r2SCAN, with a core hole gives AlU [Pmma] a mean Al 2p3/2 BE (with core hole) of 72.11 eV and a range of Al 2p3/2 core-level binding energies across sites of 0.00 eV.